Calculations on a shorted metal/AlN/metal structure ((0001)-oriented wurtzite film, Ru(0001) electrodes) (8 cation planes thick, hcp Ru strained to fit the film, abrupt single-domain model, with 1/3 N removed for each outermost cation at its top interface, polarized away from the top interface) with TASK on r²SCAN+rVV10 geometries (remark: not checked against measurements) yield an internal electric field along the film normal (positive along the polarization) of 4.8 MV/cm.

With LDA on r²SCAN+rVV10 geometries, we obtain for (001)-oriented polar orthorhombic Hf0.5Zr0.5O2 (space group Pca2_1) between short-circuited (110)-oriented molybdenum electrodes (8 cation planes thick, ordered alloy, bcc Mo strained to fit the film, abrupt single-domain model, polarization counted from cubic fluorite, with Mg in place of all the outermost cations and 1 O removed for each outermost cation at its top interface, polarized toward the top interface) (remark: not checked against measurements; the film became distorted at an interface) an internal electric field along the film normal (positive along the polarization) of 3.4 MV/cm.

Calculations on (0001)-oriented wurtzite Al0.67Sc0.33N between shorted (110)-oriented molybdenum electrodes (8 cation planes thick, ordered alloy with zigzag chains of the rarer cation, bcc Mo strained to fit the film, single domain, with Si in place of all the outermost cations at its top interface, polarized toward the top interface) with RPBE on r²SCAN+rVV10 geometries (remark: not checked against measurements) yield an internal electric field along the film normal (positive along the polarization) of 5.3 MV/cm.